B2 IrAl (space group Pm-3m), tungsten-on-iridium substitution, 1 in every 16 substituted
functional: r2SCAN+rVV10
remark: doubtful: a missing or small moment may come from starting with too little spin, or none
mean density of states in a window of roughly ±0.4 eV centred on EF: 0.236 states/eV per atom

BaTiO3 (space group Pm), Ge substituting for O (next to 1 Ti), 1 in 18
functional: GGA-PBEsol
unit-cell parameter a: 4.441 Å
b: 3.872 Å
c lattice constant: 4.073 Å
mean nearest-neighbor distance dNN of the dopant site: 2.393 Å
per-atom volume change ΔV/V0: 10.64 %

In2Ga2P3As (space group Fmm2), Sn substituting for Ga, 1 in 8
functional: r2SCAN+D3(BJ)-ATM
remark: doubtful
energy of substitution: 1.60 eV

ordered PtGe0.5Si0.5 (space group P2_1/m), neutral silicon-on-platinum antisite (site 2 of 2), 32 atoms per supercell
functional: GGA-PBEsol
mean density of states in a window of roughly ±0.4 eV centred on EF: 0.287 states/eV per atom

Y5GaAl4 (space group P4/mmm), (110) surface, 10.1 Å film
functional: HISS
computed electronic band gap: 0.00 eV

Sc2Ru3Al (space group Cmmm), (010) surface, 13.1 Å thick film
functional: DFT-LDA
mean density of states in a window of roughly ±0.2 eV centred on EF: 0.961 states/eV per atom

KSrSb (space group P63/mmc), (10-10) surface, 10.0 Å film
functional: DFT-LDA
work function: 3.75 eV

montebrasite (LiHAlPO5), neutral lithium-on-aluminum antisite (site 1 of 2), 36 atoms per supercell
functional: r2SCAN+rVV10
total spin moment per cell: 2 μ_B
largest single-site spin moment (m_max): 0.242 μ_B

NbNi2 (space group P63/mmc), neutral Ni vacancy (site 2 of 2), 36-atom cell
functional: SG4
mean density of states in a window of roughly ±0.4 eV centred on EF: 1.379 states/eV per atom

TaNb12Sb3 (space group Pmmm), neutral antimony-on-niobium antisite (site 2 of 5), 32 atoms per supercell
functional: N12
remark: doubtful: the average over energy may be far from the value at the Fermi level itself, and can even change the other way
mean density of states in a window of roughly ±0.4 eV centred on EF: 0.763 states/eV per atom

CaPdAuGa2, (100)-oriented slab, thickness: approx. 8 Å, indexing: ordered cell, substitution: Ag for outermost Au
functional: GGA-PBEsol
mean density of states in a window of roughly ±0.2 eV centred on EF: 0.638 states/eV per atom

CaLaIr4AsP3 (space group Imm2)
functional: r²SCAN
volume per atom: 18.2 Å³ per atom

NiO2F (space group C2221), neutral F vacancy, 32-atom cell, from the pure elements
functional: r²SCAN
remark: doubtful: the cells may be in different spin or electronic states, so their differences needn't come from the stated change
E_f: -0.16 eV

AgCu6 (space group Immm), (010) surface, 7.0 Å thick film
functional: vdW-DF-cx
remark: doubtful
mean density of states in a window of roughly ±0.2 eV centred on EF: 0.291 states/eV per atom

Ti3Ir (space group Immm), (010) surface, 4.4 Å thick film
functional: r²SCAN
mean density of states in a window of roughly ±0.2 eV centred on EF: 1.656 states/eV per atom

MgSc6Ir5 (space group Immm), (001) surface, 6.9 Å thick film
functional: r²SCAN
E_surf: 1.87 J m⁻²

Y2Ni4GeAs3 (space group P-4m2), neutral nickel-on-arsenic antisite (4-fold site), 30 atoms per supercell
functional: HSE
mean density of states in a window of roughly ±0.4 eV centred on EF: 0.353 states/eV per atom

CrRh (space group P4/mmm), (110) surface, 9.2 Å thick film
functional: HISS
computed electronic band gap: 0.00 eV

wolframite-type magnesium wolframate (space group P2/c), strontium-on-tungsten substitution, 1 in every 8 substituted
functional: r2SCAN+D3(BJ)-ATM
total spin moment per cell: 4 μ_B
largest single-site spin moment (m_max): 0.836 μ_B

magnesium metasilicate ilmenite, antimony-on-silicon substitution, 1 in every 8 substituted
functional: rVV10
total spin moment per cell: 0.999 μ_B
largest single-site spin moment (m_max): 0.254 μ_B

rubidium bisulfide (space group R3m)
functional: HSE
volume per atom: 27.3 Å³ per atom

UCuGa (space group P63/mmc), (10-10) surface, 4.0 Å film
functional: GGA-PBEsol
mean density of states in a window of roughly ±0.2 eV centred on EF: 1.859 states/eV per atom
spin polarization P close to the Fermi level: 36.82 %
largest single-site spin moment (m_max): 2.168 μ_B

RbMgAuTe2 (space group Cmme)
functional: r²SCAN
remark: doubtful
orientationally averaged effective hole mass (harmonic average): 0.639 m_0

Zr2Ta3Ge4 (space group P2_1/c), (010) surface, 6.9 Å thick film
functional: BEEF-vdW
remark: doubtful: it includes the strain energy of another functional's geometry
E_surf: 2.16 J m⁻²

Li2PdSb (space group F-43m), neutral lithium monovacancy (next to 4 Li and 4 Pd), pure-element reservoirs, 32-atom supercell
functional: PET-OMAD-S (machine-learned potential)
E_f: 1.35 eV

SrMg5 (space group P6/mmm)
functional: DFT-LDA
ΔEf: -0.05 eV per atom

YFeGe2 (space group R-3m), (11-20) surface, 8.0 Å thick film
functional: v2-sregTM
remark: not the ground state
computed electronic band gap: 0.00 eV

W2Fe3Si (space group P6_3/mmc)
functional: PBEsol+DMFT
largest long-lived d-shell local moment in the paramagnetic state: 0.770 μ_B
max. instantaneous d moment: 1.877 μ_B

Ag9Cu (space group P4/mmm), (101) surface, 11.3 Å thick film
functional: GGA-PBEsol
mean density of states in a window of roughly ±0.2 eV centred on EF: 0.283 states/eV per atom

Ir4RhAl5 (space group P4/mmm), (110) surface, 6.3 Å thick film
functional: r²SCAN
average nearest-neighbor distance ⟨dNN⟩: 2.552 Å
distance between the top and bottom atomic planes of the slab: 4.405 Å
shortest interatomic distance: 2.515 Å

SnGeS3 (space group P2_1/c), freestanding sheet, 2 monolayers
functional: r²SCAN
average electron effective mass: 0.71 m_0

La2Pd3AuAs4 (space group P-4m2), neutral palladium monovacancy (5-fold site), 30 atoms per supercell
functional: r2SCAN+D3(BJ)-ATM+SOC
mean density of states in a window of roughly ±0.4 eV centred on EF: 0.387 states/eV per atom